DFT results

| crystal | space group | system | method | ionization potential [eV] |
|---|---|---|---|---|
| WAlN2 | P3m1 | (11-20) face, 5.9 Å film | DFT-PBEsol | 3.89 |